| compound | symmetry | system | theory | result | measured |
|---|---|---|---|---|---|
| K3Fe2S4 | P21/m | - | r²SCAN | density 2.58 g/cm³; energy above competing phases 53 meV/atom; cohesive energy 3.71 eV/atom | - |
| L21 Rh<sub>2</sub>MnSn | - | - | r²SCAN | density 10.31 g/cm³; cohesive energy 4.94 eV/atom; states at Fermi level 0.29 per eV per atom | - |
| tetragonal Cs<sub>2</sub>WSe<sub>4</sub> | I4<sub>1</sub>/a | - | r²SCAN | computed band gap 2.33 eV | - |
| cubic CsCaLuF<sub>6</sub> | F-43m | - | r²SCAN | net magnetic moment 0.00 μB per atom | - |
| cubic Tl<sub>2</sub>SnBr<sub>6</sub> | Fm-3m | - | HSEsol | computed band gap 2.14 eV | - |
| low-cristobalite aluminum phosphate | - | compare: elements | BEEF-vdW | formation energy in BEEF-vdW -2.647 eV per atom; spread of the formation energy over BEEF-vdW's ensemble 0.237 eV per atom | AlPO4 (hexagonal, P3121): formation enthalpy = -1734 kJ/mol (298.15 K) |
| CsMnI3 | P63/mmc | - | r²SCAN+U+rVV10 | computed least direct gap 3.32 eV | - |
| trigonal CsLaIrO<sub>6</sub> | P312 | - | PBE | formation energy -1.48 eV per atom | - |
| orthorhombic NiThTe<sub>3</sub> | Cmcm | - | r²SCAN | volume 26.5 Å³ per atom | - |
| tetragonal W<sub>3</sub>B<sub>2</sub> | P4/mbm | - | PBE | volume 11.6 Å³ per atom | - |
| trigonal FePd<sub>10</sub>Al | P3m1 | - | r²SCAN | net magnetic moment 0.46 μB per atom | - |
| hexagonal Th<sub>2</sub>Re<sub>3</sub>Mn | P6<sub>3</sub>/mmc | - | r²SCAN | largest atomic moment 3.65 μB; magnetisation 0.00 T; size of the spin polarisation at Fermi level 0.0 %; lead of parallel spins over the best other order -121 meV per magnetic atom | - |